Simulation summary

r²SCAN predicts that a neutral Se vacancy defect (v_{Se}) in SnCu2AgSe4 (space group I-42m) (32-atom supercell) has a density of states within about 0.4 eV of the Fermi level of 0.513 states/eV per atom.